| formula | space group | case | functional | result |
|---|---|---|---|---|
| tetragonal MnFe<sub>4</sub>B<sub>2</sub>P | I4/mcm | - | r²SCAN | width of the hyperbolic range of photon energy 0.00 eV; chroma C* 5; lightness L* 77.5; redness a* 0.00; yellowness b* 5; least plasma energy over polarisations 3.46 eV |
| galaxite (manganese(II) aluminate) | - | temperature: 100 | r²SCAN+U | share of the heat-carrying phonons' scattering that is by four-phonon collisions at 100 K by the Boltzmann equation in r2SCAN+U 0.40 %; free path beyond which half of the heat is carried at 100 K by the Boltzmann equation in r2SCAN+U 1077.1 nm |
| cubic Hf<sub>3</sub>ZrBN<sub>3</sub> | Pm-3m | - | r²SCAN | shear modulus 175 GPa; Young's modulus 425 GPa |
| monoclinic ScGaO<sub>3</sub> | C2/m | temperature: 300 | Boltzmann equation in the hybrid HSE06 | mean lattice thermal conductivity in HSE06 at 300 K 22.85 W/(m K); lattice thermal conductivity in its worst direction at 300 K by the Boltzmann equation in HSE06 15.76 W/(m K); ratio of the best direction's lattice thermal conductivity to the worst's at 300 K by the Boltzmann equation in HSE06 2.14; mean width of the phonons, as a share of their frequency, in HSE06 at 300 K 1.0 %; share of the lattice thermal conductivity that is tunnelling between modes at 300 K by the Boltzmann equation in HSE06 1.34 % |